DFT results

Cu7Ni5 (space group No. 156), +2.4% biaxial strain in the (0001) plane, other dimensions held / DFT (PBEsol) / mean nearest-neighbor separation: 2.496 Å / shortest Ni nearest-neighbour distance: 2.449 Å / maximum first-shell Ni–neighbour separation r_max: 2.543 Å
Co4Nb2Si3 (space group No. 164), on the lattice of Nb2Co4Al3 / DFT (PBEsol) / mean nearest-neighbor separation: 2.494 Å / average nearest-neighbor distance at the 14-coordinate Si site: 2.764 Å